Computed values

* Ta2NbN3 [P-6]: LAK density of states within about 0.2 eV of the Fermi energy 0.090 states/eV per atom
* rhabdophane-type O₄PY: GGA-PBEsol mass density 3.617 g/cm3, avg. NN distance rNN 1.667 Å, unit-cell parameter a 6.855 Å, c 6.224 Å, avg. NN distance at the Y site (8 neighbors) 2.382 Å; vs expt.: O4PY (xenotime, I41/amd): density = 4.307 g/cm³ (298 K)
* Al₂LaO₆Y [P3̄m1, #164]: GGA-PBEsol elastic constant C13 146.1 GPa, elastic constant C33 269.4 GPa, elastic constant C44 116.2 GPa, Poisson's ratio νH in the Hill approximation 0.332, longitudinal acoustic velocity (polycrystalline average) 7.099 km/s, isotropic aggregate VS 3.559 km/s
* α-GaN, +3% biaxial strain in (112̄0), no Poisson relaxation: GGA-PBEsol E_strain 27.34 meV atom⁻¹, average of the two in-plane principal stresses (tension taken as positive) 11.84 GPa
* CHfPbSn [R3m, #160]: rev-vdW-DF2 E_form 0.2 eV/atom
* PbSnNSb [P3m1]: GGA-PBEsol E_form 0.2 eV/atom
* scheelite GeO₄Th, +1.5% biaxial strain in (001), no Poisson relaxation: r²SCAN (remark: without LO-TO splitting) ω_max(Γ) 747 cm^-1
* B3Al3As3Bi2Sb [Cm]: MACE-MPA-0 (machine-learned potential) (remark: without LO-TO splitting) ω_max(Γ) 380 cm^-1